DFT results

Mg3Zn3SnO8 (C2/m) / PBEsol / Hill shear modulus 73.81 GPa / Young's modulus E in the Hill approximation 188.6 GPa / isotropic Poisson ratio (VRH) 0.278 / longitudinal sound speed in the polycrystalline material 6.650 km s⁻¹ / transverse acoustic velocity v_T in polycrystalline form 3.690 km s⁻¹